First-principles data

Within r²SCAN, Gd3Al5O12 (space group Ia-3d) is found to have a shear modulus (VRH average) of 108.8 GPa, a Young's modulus (Voigt–Reuss–Hill average) of 272.9 GPa, an elastic stiffness constant C11 of 331.4 GPa, an elastic stiffness constant C12 of 111.7 GPa, an elastic stiffness constant C44 of 108.1 GPa and a largest local spin magnetic moment μ_spin of 6.930 Bohr magnetons.
Cd4SSeTe2 (space group I-42m) was studied in Stillinger-Weber (force field), where its shear modulus (VRH average) equals 25.47 GPa, its Young's modulus (Voigt–Reuss–Hill average) equals 64.98 GPa, its elastic stiffness constant C11 equals 74.86 GPa, its elastic stiffness constant C12 equals 32.50 GPa, its elastic stiffness constant C13 equals 35.71 GPa and its elastic stiffness constant C33 equals 77.46 GPa.
Within GGA-PBEsol, Al4CN2O (space group I-42m) is found to have a shear modulus (VRH average) of 99.02 GPa, a Young's modulus (Voigt–Reuss–Hill average) of 251.1 GPa, an elastic stiffness constant C11 of 240.0 GPa, an elastic stiffness constant C12 of 153.6 GPa and an elastic stiffness constant C13 of 139.7 GPa.
Co3IrZr2 (space group R-3m) was studied in PET-OMat-S (machine-learned potential), where its shear modulus (VRH average) equals 82.65 GPa, its Young's modulus (Voigt–Reuss–Hill average) equals 215.0 GPa, its elastic stiffness constant C11 equals 297.9 GPa, its elastic stiffness constant C12 equals 124.1 GPa, its elastic stiffness constant C13 equals 126.5 GPa and its elastic stiffness constant C33 equals 269.7 GPa.